At the PBEsol level, a (100)-oriented tetragonal niobium manganese phosphide NbMn4P2 surface (P42/mnm) (10.0 Å film) (remark: doubtful) shows a surface formation energy of 2.6 J m⁻².
At the PBEsol level, a neutral Rh interstitial in SrRh4Ga6 (P-6m2) (33-atom cell) shows a maximum displacement of a host atom from its unrelaxed position of 0.623 Å.
According to N12, a (101) surface slab of intermetallic Ta3WRu2 (about 9 Å thick ({310} on the underlying cubic axes), with Pt for the outermost Ru) has a workfunction of 4.3 eV.
At the r2SCAN+rVV10 level, trigonal intermetallic Hf2NiCu3Ga2 (P3m1) shows a density of electronic states g(E) within roughly 0.4 eV on either side of the Fermi level of 0.405 states/eV per atom.
At the r2SCAN+D3(BJ)-ATM level, Ag3ZnIn3 (P63/mmc) shows a density of electronic states g(E) within roughly 0.4 eV on either side of the Fermi level of 0.328 states/eV per atom.
According to optB88-vdW, a Ru dopant on an Ir site in rutile-type IrO2 (1 in 8) has a density of electronic states g(E) within roughly 0.4 eV on either side of the Fermi level of 0.481 states/eV per atom.
At the PET-OMAD-S+D3(BJ) (machine-learned potential) level, a neutral native Te interstitial in tetragonal copper gallium aluminum telluride CuGa4AlTe8 (P-42m) (28-atom cell, from the pure elements) shows an energy of formation of 2.2 eV.
At the PET-OMat-S (machine-learned potential) level, neutral interstitial H in tetragonal intermetallic YPd6Al (P4/mmm) (32-atom cell, from the pure elements) shows an energy of formation of -0.4 eV.
At the r2SCAN+SOC level, a (100)-oriented orthorhombic intermetallic Ru3Rh surface (Imm2) (5.4 Å film) (remark: doubtful: it includes the strain energy of another functional's geometry) shows a surface formation energy of 3.3 J m⁻².
At the PET-OMat-S (machine-learned potential) level, a Fe dopant on a Ru site in orthorhombic intermetallic RuAl6 (Cmcm) (1 in 4) shows a substitution energy of 0.8 eV.
At the r2SCAN level, an Al dopant on a Ni site in tetragonal NiZrGeAs (P4/nmm) (1 in 8) shows a lattice constant a of 3.714 Å, a length of lattice vector c of 9.411 Å, an average nearest-neighbor distance at the 8-coordinate dopant site of 2.504 Å and an atomic volume change ΔΩ/Ω_0 of 0.781 %.
According to r2SCAN+rVV10, neutral interstitial O in cubic intermetallic PdZn7 (Fm-3m) (32-atom cell, Pd-rich) has an energy of formation of -1.3 eV.
At the HSE06 level, orthorhombic intermetallic Fe2Ir (Cmcm) (remark: not the ground state; doubtful: it includes the strain energy of another functional's geometry) shows a ΔE_f of 0.2 eV atom⁻¹.
At the LDA level, orthorhombic ZrP2O7 (Pnnm) (remark: doubtful: it includes the strain energy of another functional's geometry) shows a ΔE_f of -3.0 eV atom⁻¹.
According to r2SCAN+SOC, a (110)-oriented tetragonal intermetallic Ru2AuAl3 surface (P4/mmm) (4.3 Å film) has a calculated band-gap energy of 0.0 eV.
According to HSE06, a Mg dopant on a P site in a sheet of AgP2VS6 (1 in 4) (remark: not the ground state) has a calculated widest band gap in the vicinity of the Fermi level of 0.744 eV, a calculated E_gap (HOMO-LUMO) of 0.744 eV, a total magnetization of the cell of 3 Bohr magnetons and a max. atomic spin moment m_s of 1.853 Bohr magnetons.